gas-phase dissociation AsMe2(NEt2) → AsMe(NEt2) + CH3 by CCSD(T)//ωB97X-D3(BJ) (remark: not checked against measurements) → bond dissociation energy (BDE) at 0 K 2.59 eV
the reactant complex of the gas-phase ligand exchange TiH3Cl + SiH4 → TiH4 + SiH3Cl, singlet by ωB97M-V//ωB97X-D3(BJ) (remark: not checked against measurements) → ΔH(298 K) relative to separated reactants -22.8 kJ/mol
Si on C's site near the interface of nitrided SiO2 on the polar faces of 4H-SiC, 3.1 Å into the 4H-SiC from interface 2, the C face, (000-1), of 4H-SiC against nitrided SiO2, at a site bonded to 4 Si by HISS (remark: one site in one model; the same calculation in HSE06 missed its lab check) → effective Hubbard correlation energy U of the defect at charge -1 -0.76 eV
amorphous Ga-Zn-O with Ga:Zn = 5:1, Zn atom (bonded to 5 O at 1.89 to 2.44 Å), defect-free quenched configuration #3 by HSE06 on r²SCAN geometries (remark: such values missed their lab check; a learned potential made the glass) → electric quadrupole interaction constant C_Q(⁶⁷Zn) -29.3 MHz
amorphous In-Ga-Zn oxide (In:Ga:Zn = 5:1:3), 8 Ga atoms, defect-free, quenched sample 5 by HSE06 on r²SCAN geometries (remark: such values missed their lab check; a learned potential made the glass) → average magnitude of the ⁷¹Ga quadrupole coupling constant C_Q over all Ga atoms 11.7 MHz, average magnitude of C_Q(⁷¹Ga) for the 7 Ga atoms bonded to 4 O 11.8 MHz
titanium disilicide (space group Fddd, #70), unsupported 1.24-nm-thick nanosheet with (010) faces, made, axes labelled so that a is shortest and c longest, 18-layer slab, both surfaces Si-terminated, cut plane 0.72 Å above the next Ti layer, 4.9 F atoms/nm² in an ordered overlayer on the upper surface, T = 300 K, transport along [100], atomic-sphere projection by r2SCAN meta-GGA → relative contribution of atomic layer 12 from the top (silicon) to the ballistic conductance 1.7 %, relative contribution of atomic layer 13 from the top (silicon) to the ballistic conductance 1.5 %, relative contribution of atomic layer 14 from the top (titanium) to the ballistic conductance 14.0 %, relative contribution of atomic layer 15 from the top (silicon) to the ballistic conductance 1.6 %, relative contribution of atomic layer 16 from the top (silicon) to the ballistic conductance 1.8 %, relative contribution of atomic layer 17 from the top (titanium) to the ballistic conductance 19.9 %
bixbyite yttrium(III) oxide, pair made of Y-site Al and Y-site Si, charge +1, C1 symmetry, local vibrational mode: the 2nd highest of 5, mainly a stretch of O-Si by HSE06 at r²SCAN's lattice (remark: its lab check passed, but had no case like this) → harmonic frequency ω 789 1/cm
bare tetragonal SrTiO3(001), TiO2-ended, ordered monolayer of the carboxylic acid C13H26O2 (R-COOH → RCOO* + H*, R = dodecyl, H* on a surface anion), 4.95 molecules/nm², 3 per cell by optB88-vdW on rev-vdW-DF2 geometries (remark: not checked against measurements) → monolayer formation energy per molecule from the uncoated substrate and the vapor (negative values favorable) -3.20 eV
platinum (space group Fm-3m, #225), cobalt as a solute on the (111) face, unreconstructed vicinal (332) surface, close-packed B-type steps (triangular microfacet), terrace width 12.8 Å, one Co atom per 8.3 Å of step length by RPBE on rescaled PBEsol geometries (remark: the same calculation in r2SCAN+rVV10 missed its lab check; the binding is too near zero to tell its sign) → step-edge binding energy E<sub>b</sub> (most favourable terrace site to most favourable step site, positive for attraction to the step) 0.01 eV, change in step energy per unit length on moving Co from the terrace to the step -2 meV/Å, dilute-limit Boltzmann estimate of log10(best step site occupancy/best terrace site occupancy) at 25 °C 0.2, dilute-limit Boltzmann estimate of log10(best step site occupancy/best terrace site occupancy) at 200 °C 0.1, dilute-limit Boltzmann estimate of log10(best step site occupancy/best terrace site occupancy) at 400 °C 0.1
CH<sub>2</sub>OH on the methylcyclopentadienyl-modified Rh(211) slab (initial MeCp surface density 1.7 per nm²), surface cell area 1.78 nm² by rev-vdW-DF2 (remark: this method missed its lab check on clean surfaces; the layer has a lower arrangement that the search missed) → formation energy relative to CH<sub>4</sub>(g), H<sub>2</sub>O(g) and H<sub>2</sub>(g) 0.64 eV
W(110), with half a layer of O in threefold hollows (2×1), surface W atom (bonded to 2 H, O and 10 W; 1.2 Å below the adsorbate-free surface's top heavy atom) beside the adsorbed product of the step H2 → H* + H* (H2 dissociates at a bond to H), coverage 0.88 per nm² by RPBE ΔSCF on r²SCAN+rVV10 geometries (remark: its lab check passed, but had no case like this; the product may have lower forms) → E<sub>B</sub>(W 4f7/2) (E<sub>F</sub> = 0, calibrated to one experimental line) 31.61 eV, W 4f7/2 binding energy shift relative to the substrate peak 0.22 eV
rutile SnO2 (space group P42/mnm), Cr on Sn's site, in its lowest form at each charge by HSE06 hybrid DFT (remark: the spin is unsure; the supercell may bias an open shell's anisotropy; not checked against measurements) → (+1/0) charge transition level above the VBM at -1.5% hydrostatic volume change 0.456 eV, (+1/0) charge transition level above the VBM at +1.5% hydrostatic volume change 0.412 eV, thermodynamic transition level ε(+1/0) relative to the valence band maximum under -2% biaxial strain in the (001) plane 0.487 eV, thermodynamic transition level ε(+1/0) relative to the valence band maximum under +2% biaxial strain in the (001) plane 0.471 eV, Fermi level above E<sub>V</sub> at which the stable charge state changes between +1 and 0, at -1% strain under uniaxial stress along [100] 0.433 eV, Fermi level above E<sub>V</sub> at which the stable charge state changes between +1 and 0, at +1% strain under uniaxial stress along [100] 0.428 eV
CF<sub>4</sub>/hexagonal La<sub>2</sub>O<sub>3</sub>(0001) (clean), not dissociated, surface concentration 0.83E14 cm-2 by r²SCAN+rVV10 → substrate deformation energy E<sub>def</sub>,sub 0.00 eV, deformation energy of the adsorbate 0.00 eV, adsorbate-surface interaction energy relative to the deformed fragments -0.29 eV, nonlocal correlation contribution to the adsorption energy (dispersion) -0.17 eV, zero-point energy change upon adsorption (ΔZPE) 0.01 eV, ω<sub>max</sub> of the adsorbate (harmonic) 1249 1/cm
α-gallium mononitride, pair made of Ga-site Ca and N-site P, charge 0, spin 1/2, about C3v symmetry, nucleus: P with 3 Ga at 2.23 Å and 1 Ca at 2.61 Å, part of the defect and with the most spin by r²SCAN on HSE06 geometries (remark: the isotropic part lacks core polarization) → isotropic component of the phosphorus-31 hyperfine tensor 177 MHz, axial hyperfine parameter b of phosphorus-31 (with A∥ = a + 2b) 226 MHz
In-Ga-Zn oxide (amorphous, 10:1:1 metal atomic ratio), In atom (bonded to 6 O; 3.70 Å from the defect) at an O vacancy with one H 2.5 Å away (charge -1; as H on metal; the missing O was bonded to 3 In and 1 Ga; the metals nearest to the vacant site are Ga at 1.6 Å, In at 2.1 Å, In at 2.2 Å, In at 2.4 Å and In at 3.6 Å) by HSE06 on r²SCAN geometries (remark: such values missed their lab check, which had only other elements; a learned potential made the glass; the structure isn't a minimum in HSE06; metals trap two of the electrons, and in HSE06 such forms are almost never as stable as charge +1) → ¹¹⁵In nuclear quadrupole coupling constant (C_Q) -231 MHz
solid Sr(C13H22N)2 (C13H22N has SMILES Cc1c(C)c(CCN(C)C)[c-](C)c1C), hypothetical R-3c molecular crystal with 6 formula units in the primitive cell, packing taken from the Ba analog by r²SCAN-D4//rev-vdW-DF2 (remark: the same calculation in rev-vdW-DF2 missed its lab check on differences between like compounds) → electronic sublimation energy (no vibrational corrections) 141.1 kJ/mol, sublimation enthalpy at 298 K from the static energy with a −2RT correction 136.2 kJ/mol, ΔE<sub>disp</sub> (D4 part of the static sublimation energy) 88.2 kJ/mol